| compound | space group | case | theory | remark | minimum optical phonon frequency ω_min at the Γ point (imaginary modes negative) [cm⁻¹] |
|---|---|---|---|---|---|
| TiW | Cmmm | +1.5% uniaxial strain along [010] | PET-MAD-S 1.6 (machine-learned potential) | - | 145.9 |
| FeSe (iron selenide) | - | two-dimensional (2D) nanosheet, biaxial strain ε∥ = +1.5% | LDA | doubtful | 151.5 |
| Ta3NbTi2C6 | C2 | - | MACE-MPA-0 (machine-learned potential) | - | 116.0 |
| TiCrCo2Sb2 | R3m, no. 160 | - | SevenNet-0 (machine-learned potential) | - | 73.32 |